Computed values

[DFT-LDA] TiPtGa(11-20) surface (P63/mmc, #194), 8.7 Å slab (remark: doubtful: it includes the strain energy of another functional's geometry): E_surf = 2.2 J/m²
[HSE] MnFe2Ni2(0001) surface (R-3m, #166), 4.0 Å slab (remark: doubtful: it includes the strain energy of another functional's geometry): E_surf = 1.7 J/m²
[GGA-PBEsol] CdHg4S5 (Cm), (010) surface, 4.2 Å film: E_surf = 0.2 J/m²
[PET-MAD-S 1.6 (machine-learned potential)] LuBiO4 (P2/c), (001) surface, 10.8 Å film (remark: doubtful): E_surf = 1.2 J/m²
[HISS] HfRuSb(110) surface (F-43m, #216), 13.2 Å slab (remark: doubtful: it includes the strain energy of another functional's geometry): E_surf = 1.5 J/m²
[r²SCAN] YbZnPb(10-10) surface (P63mc, #186), 12.2 Å slab (remark: doubtful): E_surf = 1.1 J/m²
[GGA-PBEsol] Fe3B2(101) surface (P4/mbm, #127), 6.3 Å slab: E_surf = 3.2 J/m²
[MACE-MPA-0 (machine-learned potential)] Hf6Fe5Co(001) surface (Immm, #71), 6.6 Å slab: E_surf = 2.0 J/m²
[SevenNet-0 (machine-learned potential)] BaSrSbI(11-20) surface (R3m, #160), 4.9 Å slab: E_surf = 0.4 J/m²
[HSE] SrPtH4 (Immm), (001) surface, 7.0 Å film: E_surf = 0.2 J/m²
[r²SCAN] VPd2NiGe2 (P-4m2), (001) surface, 13.3 Å film (remark: doubtful: it includes the strain energy of another functional's geometry): E_surf = 0.9 J/m²
[HSE] TiIr2In(110) surface (P4/mmm, #123), 10.5 Å slab (remark: doubtful: it includes the strain energy of another functional's geometry): E_surf = 2.1 J/m²
[GGA-PBEsol] Na3Ba3As2Bi(10-10) surface (P-62m, #189), 14.2 Å slab: E_surf = 0.5 J/m²
[HSE] MgPt5Al2 (I4/mmm), (100) surface, 4.0 Å film (remark: doubtful: it includes the strain energy of another functional's geometry): E_surf = 1.7 J/m²
[r²SCAN] PtNiCu6(010) surface (C2/m, #12), 3.6 Å slab: E_surf = 1.9 J/m²
[HSE] ordered Sr0.5Ca0.5AuGa(11-20) surface (P-3m1, #164), 4.6 Å slab (remark: doubtful: it includes the strain energy of another functional's geometry): E_surf = 0.8 J/m²
[DFT-LDA] Ti5RuFe4 (P4/mmm), (110) surface, 8.3 Å film (remark: doubtful: it includes the strain energy of another functional's geometry): E_surf = 3.1 J/m²
[vdW-DF-cx] HfVO4(100) surface (C2/m, #12), 18.1 Å slab (remark: doubtful: it includes the strain energy of another functional's geometry): E_surf = 1.2 J/m²
[r²SCAN+SOC] Sc6PtTe2 (P-62m), (10-10) surface, 6.7 Å film (remark: doubtful: it includes the strain energy of another functional's geometry): E_surf = 0.9 J/m²
[PET-MAD-S 1.6 (machine-learned potential)] W3Si4(100) surface (I4/mmm, #139), 7.9 Å slab: E_surf = 3.1 J/m²
[r²SCAN+D3(BJ)-ATM] SnZrBr6 (R-3), (11-20) surface, 10.2 Å film: E_surf = 0.2 J/m²
[MS-B86bl] MgHg2Te3 (Cc), (010) surface, 13.7 Å film (remark: doubtful: it includes the strain energy of another functional's geometry): E_surf = 0.2 J/m²
[SevenNet-0 (machine-learned potential)] MgLaPd2Al(100) surface (P4/nmm, #129), 12.8 Å slab: E_surf = 0.8 J/m²
[r²SCAN+D3(BJ)-ATM] SrPd2ZnAl (I-4m2), (100) surface, 4.2 Å film: E_surf = 1.1 J/m²